First-principles data

wurtzite GaN in P63mc, Ca on Ga's site next to Ge on Ga's site, charge +1, spin 1/2, about C1 symmetry by r²SCAN on HSE06 geometries -> summed spin population Σρ(Ca) 0.04 electrons, summed spin population Σρ(Ga) -0.03 electrons, summed spin population Σρ(Ge) 0.00 electrons, summed spin population Σρ(N) 0.99 electrons